Simulation summary

Q: What does r2SCAN+rVV10+SOC give for the (100) BaIr2As2 surface (I4/mmm, tetragonal) (6.1 Å film)?
A: The electronic DOS in a window of about ±0.2 eV centered on the Fermi energy is 0.529 states/eV per atom.

Task: estimate the DFT (PBEsol) result for a Sr substitutional on Rb (Sr_{Rb}) (7-fold site) in Rb2LiAsO4 (P21, monoclinic) (1 in 8) (remark: doubtful: it relaxed to a cell whose proportions differ from the given one's by over 8%).
Answer: total magnetization of the cell 1 Bohr magnetons and max. atomic spin moment m_s 0.232 Bohr magnetons

Q: What does optB86b-vdW give for an In substitutional on Si (In_{Si}) in Cu2SiSSe2 (Cmc21, orthorhombic) (1 in 6) (remark: doubtful: it includes the strain energy of another functional's geometry)?
A: The substitutional energy is 0.03 eV.

Q: What does DFT (PBEsol) give for a Na substitutional on Au (Na_{Au}) in A15 V3Au (1 in 8)?
A: The electronic DOS in a window of about ±0.4 eV centered on the Fermi energy is 1.381 states/eV per atom.